Computed values

## ZnSn₂Sb₂ in No. 5
r2SCAN+rVV10 results
ΔH_f: -0.1 eV/atom

## Au₇As₃ in No. 36, no spin
r2SCAN+rVV10 results
ΔH_f: 0.1 eV/atom